First-principles data

- TiGe$_{3}$O$_{8}$ (Immm, no. 71), on the lattice of TiSi3O8: HSE computed direct band gap 3.985 eV
- cubic BaTiO$_{3}$, started as Pm-3m: GW (G0W0 from LDA) computed direct band gap 3.262 eV [observed: band gap 3.41 eV (thermal gap from high-temperature equilibrium conductivity (above 600 C), conductivity minimum vs PO2)]
- Ga2TeSe, sheet: GLLB-SC computed direct band gap 2.079 eV
- Ba3ZrTi2O9 (P4/mmm), -3.6% biaxial strain in the (001) plane: PBEsol0 computed direct band gap 4.160 eV